Computed values

Within r2SCAN+U, the Sr₃ZnCoO₆(001) surface (space group C2/c) (outermost layer O, subsurface Co, from the bulk band edges) is found to have a conduction band minimum below the vacuum level of 4.59 eV.

Within DFT-HSE06, the InAl₃Sb₄(100) surface (space group P-43m) (outermost layer Al (out of InAl), subsurface 2 Sb, from the bulk band edges) is found to have a conduction band minimum below the vacuum level of 3.97 eV.

Within DFT-r2SCAN, the Sc₂Si₉B₃₆C(110) surface (space group Cm) (outermost layer B, subsurface Sc, from the bulk band edges) is found to have a conduction band minimum below the vacuum level of 4.07 eV.

Within DFT-HSE06, the SrLa₃MgAlO₈(100) surface (space group Amm2) (outermost layer half a layer of O, subsurface La₂MgO₂, from the bulk band edges) is found to have a conduction band minimum below the vacuum level of 2.42 eV.

The (0001) surface of MnHfO3 (space group R-3) (ending in Mn over 3 O, from the bulk band edges) was studied in r2SCAN+U, where its conduction band minimum below the vacuum level equals 0.99 eV.

the SrNi₂V₂O₈(100) surface (space group I4₁cd) (outermost layer V, subsurface O, from the bulk band edges) was studied in r2SCAN+U, where its conduction band minimum below the vacuum level equals 3.91 eV.

the Zn₂SnGeP₄(001) surface (space group I-4) (outermost layer half a layer of P, subsurface ZnSn, from the bulk band edges) was studied in DFT-r2SCAN, where its conduction band minimum below the vacuum level equals 4.01 eV.

Within DFT-r2SCAN, the In₃GaN₄(001) surface (space group Cm) (outermost layer half a layer of In, subsurface N, from the bulk band edges) is found to have a conduction band minimum below the vacuum level of 4.70 eV.